Calculated properties

Ru(CH3NC(CH3)NCH2)(Me-amd)(CO)2 adsorbed on Ru(10-11), Me-amd: N,N'-dimethylacetamidinate by r2SCAN+rVV10//rev-vdW-DF2 (remark: the same calculation in rev-vdW-DF2 missed its lab check) -> E_f [Ru(s)/CH₄(g)/NH₃(g)/H₂O(g)/H₂(g) references] 8.85 eV